Calculated properties

We ran r2SCAN+rVV10 on the etch step *HfF5 + HF(g) → *HfF5-F + H (on 1 O) (HF splitting its H-F bond) on amorphous HfO$_2$ film surface carrying 6.7 fluorine atoms per nm² (at a site where one Hf atom starts bonded to F at 1.89, F at 2.06, F at 2.09, F at 2.15, F at 2.16, O at 1.96 Å, 1.19 nm² cell) (remark: one patch of a glass that a learned potential made; one site of one small amorphous model; the surface is metastable, as it has a lower form) and found that its QTAIM charge of the reacting Hf atom in the transition state is 2.86 e, its QTAIM charge of the reacting O atom in the transition state is -1.38 e, its QTAIM charge of the reacting F atom in the transition state is -0.75 e and its QTAIM charge of the reacting H atom in the transition state is 0.68 e.